DFT results

We ran HSE06-D3(BJ)//r²SCAN+rVV10 with a ωB97M-V cluster correction on the etch step (*Si)SiCl3 + Cl2(g) → *SiCl + SiCl4(g) (Cl2 breaking the last Si-Si back bond) on Si(111) with a full layer of H, one on each top Si atom (1.15 nm² cell) (remark: not checked against measurements) and found that its adsorption energy before reaction (negative if bound) is -0.28 eV, its overall reaction energy, separated reactants to separated products is -3.20 eV, its ΔE_rxn (separated reactants → adsorbed products, before desorption) is -3.44 eV and its desorption energy of the volatile product is 0.24 eV.